HfCdBr6 (#146) by PBE+D3(BJ) => lowest ω_opt(Γ) (< 0 if imaginary) 37.01 cm⁻¹, average high-frequency dielectric constant 4.168, long-wavelength refractive index n∞ averaged over polarisation directions 2.042, birefringence (ne − no) -0.172